Calculated properties

[r2SCAN+rVV10] Ca2Zr2PbGeO10 [P1] (remark: doubtful: it includes the strain energy of another functional's geometry): excess enthalpy over a mechanical mixture of P-1 CaZrGeO5 and P-1 CaZrPbO5 = 18.94 meV/atom